Computed values

platinum nickel silicide PtNi₃Si₂ (P4mm, #99), aluminum substituting for silicon (AlSi) (next to 5 Ni and 4 Pt), 1 out of 8 by DFT-r2SCAN → DOS near EF (about ±0.4 eV) 0.206 states/eV per atom
Ru2NiCu (P4/mmm), neutral Cu-on-Ru antisite, 36-atom cell by HSE12s → DOS near EF (about ±0.4 eV) 0.717 states/eV per atom
La2BiTe (R-3m), P substituting for Te, 1 in 7 by rev-vdW-DF2 → DOS near EF (about ±0.4 eV) 0.488 states/eV per atom
intermetallic Ag₄Zn₂Al (Cmmm, #65), silicon substituting for aluminum (SiAl), 1 out of 4 by DFT-HSE06 (remark: doubtful) → DOS near EF (about ±0.4 eV) 0.229 states/eV per atom
intermetallic Ti₄WIn₃ (P4/mmm, #123), neutral antisite tungsten on the titanium sublattice (WTi) (12-fold site), cell size N_atoms = 32 by DFT-r2SCAN → DOS near EF (about ±0.4 eV) 0.713 states/eV per atom
hafnium titanium palladium antimonide Hf₅TiPdSb (Pmm2, #25) by DFT-PBEsol → DOS near EF (about ±0.4 eV) 0.969 states/eV per atom, Voigt–Reuss–Hill shear modulus 57.85 GPa, aggregate Young's modulus Y (VRH) 150.9 GPa, highest Γ-point phonon frequency of the simulation cell 281.0 cm^-1, enthalpy of mixing ΔH_mix from the Pm3̄ end members Ti₆PdSb and Hf₆PdSb 13.70 meV atom⁻¹, Poisson's ratio (Voigt–Reuss–Hill average) 0.304
A15 V₃Ir, tungsten substituting for iridium (W_{Ir}), 1 out of 8 by HISS → DOS near EF (about ±0.4 eV) 0.425 states/eV per atom
A15 Nb₃Pb (Pm3̄n, #223) by DFT-HSE06 → DOS near EF (about ±0.4 eV) 0.937 states/eV per atom
TiMo₃S₆Te₂ (P1, #1), neutral native tellurium interstitial (Teᵢ), cell size N_atoms = 24 by rVV10 (remark: doubtful: the cells may differ in a second way, such as a distortion that only some of them made, so their differences needn't come from the stated change) → DOS near EF (about ±0.4 eV) 0.395 states/eV per atom
Sc₂GeS (R3̄m, #166) by DFT-r2SCAN → DOS near EF (about ±0.4 eV) 0.259 states/eV per atom
Co5Pd (P4/mmm) by AM05 → DOS near EF (about ±0.4 eV) 1.111 states/eV per atom, spin polarization near EF -64.86 %, largest single-site spin moment (m_max) 1.752 μB
Sr₂Pt₆BP (R3̄m, #166), neutral native phosphorus interstitial (Pᵢ), cell size N_atoms = 30 by OFR2 → DOS near EF (about ±0.4 eV) 0.383 states/eV per atom
RuCu3O6 (R-3), Mn substituting for Ru (site 1 of 2), 1 in 4 by DFT-r2SCAN (remark: doubtful: the average over energy may be far from the value at the Fermi level itself, and can even change the other way) → DOS near EF (about ±0.4 eV) 0.394 states/eV per atom
yttrium cobalt silicide Y₅Co₂Si (Fmmm, #69) by DFT-r2SCAN → DOS near EF (about ±0.4 eV) 0.912 states/eV per atom
intermetallic SrLa₄Mg (P4/mmm, #123) by DFT-r2SCAN → DOS near EF (about ±0.4 eV) 1.303 states/eV per atom
intermetallic Nb₃Au₂ (I4/mmm, #139) by WC → DOS near EF (about ±0.4 eV) 0.660 states/eV per atom